Computed values

At the r2SCAN meta-GGA level, Si-terminated C11b WSi2(001) with a flat, clean surface (cut with its top layer 1.32 Å above the next (Si) layer, primitive surface cell) (remark: not checked against measurements) shows a fraction of electrons reflected into another band of 0.00. At the r2SCAN meta-GGA level, Al-terminated D022 Al3Ti(101) with a flat, clean surface (cut with its top layer 0.87 Å above the next (Ti) layer, primitive surface cell) (remark: not checked against measurements) shows a fraction of electrons reflected into another band of 0.16.